DFT results

H adatom on Rh(111) precovered with 13.9 F atoms per nm² (1.01 nm² of surface per periodic cell) was studied in RPBE//rev-vdW-DF2 (remark: the same calculation in rev-vdW-DF2 missed its lab check on clean surfaces; an adsorbed atom has sunk below the surface), where its formation energy relative to H2(g) equals 0.51 eV and its change in E_ads with respect to the pristine surface (positive = less strongly bound) equals 0.88 eV. Within DFT-HSE06, H_i in a-In-Zn-O (In:Zn = 1:1) (mean over 5 sites with 2 In around the site, Fermi level at the conduction band minimum, against ½H2) (remark: a learned potential made the glass; not checked against measurements; some of its traps are shallow in r2SCAN, and may ionise in a larger cell) is found to have a defect formation energy for q = -1, with only the hydride counted at q = -1 of 1.42 eV.